DFT results

Zr6Zn2P (P-62m) by PBEsol -> bulk elastic modulus 119 GPa